[PET-OMAD-S (machine-learned potential)] InBAs2 (space group P-4m2): modulus of rigidity (Hill average) = 36.50 GPa, polycrystalline Young's modulus (Hill) = 94.53 GPa, stiffness matrix element C11 = 114.4 GPa, stiffness matrix element C12 = 38.41 GPa, stiffness matrix element C13 = 64.78 GPa, stiffness matrix element C33 = 144.4 GPa